Calculated properties

[DFT (r2SCAN)] Ce7Ni3 in P63mc: avg. Bader charge (Ce) = 0.63 e, avg. Bader charge (Ni) = -1.46 e
[DFT (r2SCAN)] Ba2LaIn3 in Cmmm: avg. Bader charge (Ba) = 1.12 e, avg. Bader charge (La) = 1.22 e, avg. Bader charge (In) = -1.15 e
[DFT (r2SCAN)] AuCu3-type TbTl₃: avg. Bader charge (Tb) = 1.45 e, avg. Bader charge (Tl) = -0.48 e
[DFT (r2SCAN)] orthorhombic Al₅PdRhSr in #44: avg. Bader charge (Sr) = 1.36 e, avg. Bader charge (Rh) = -4.01 e, avg. Bader charge (Pd) = -3.47 e, avg. Bader charge (Al) = 1.22 e